Computed values

| compound | space group | system | functional | remark | result |
|---|---|---|---|---|---|
| rhombohedral lanthanum aluminate | #167 | 3 GPa | GGA-PBEsol | without LO-TO splitting | ω$_{max}$(Γ) 773 1/cm |
| HfF$_2$I$_2$ | #65 | -0.8% uniaxial strain parallel to [100] | HSE06@PBE | - | computed E$_g$^dir 2.893 eV |